DFT results

Formula	Space group	Method	Lowest optical phonon at the zone centre (negative if imaginary) [cm⁻¹]
Zn$_{2}$Ag$_{5}$Ba	Immm, #71	PET-OMAD-S (machine-learned potential)	51.20